DFT results

Task: estimate the LAK on r2SCAN geometries result for an In atom (bonded to 6 O at 2.07 to 2.62 Å) in low-density non-crystalline InGaZnO4 (mass density 4.75 g/cm³) (pristine structure from quench run 5) (remark: such values missed their lab check, which had only other elements; a learned potential made the glass).
Answer: ¹¹⁵In quadrupole coupling C_Q (eQV_zz/h) 355 MHz